With r2SCAN+rVV10, we obtain for the reaction SiF4(g) → SiF3* + F* (dissociative adsorption) at two bonded surface atoms (bare Si and bare Si) on otherwise H-covered Si(110) (1.25 nm² cell) a length of the new Si-Si bond in the product of 2.33 Å and a final length of the F-Si bond formed in the reaction of 1.62 Å.